Calculated properties

## (0 0 1)-oriented anticotunnite Na2S surface, 16.6 Å thick layer
RPBE results
ionization potential: 3.8 eV

## (1 1 0)-oriented ordered PbS0.5Se0.5 surface in P4/mmm, 6.0 Å thick layer
PBEsol results
ionization potential: 4.4 eV

## ordered Mg0.5Hg0.5Br2, sheet
PBE results
ionization potential: 7.0 eV

## Ga3Al2P5 in R3m, (11-20) surface, 3.9 Å film
WC results
ionization potential: 5.6 eV